Computed values

| Formula | Case | Theory | Remark | Segregation energy from its most stable site in bulk Ru (negative if bound) [eV] |
|---|---|---|---|---|
| interstitial C at the asymmetric 22° grain boundary (10 -9 -1 7)/(5 -11 6 7) in hcp Ru | site ranked 53 of 101 from the most stable by a learned potential, 0.84 solute atoms per nm² | r2SCAN | not checked against measurements | -0.82 |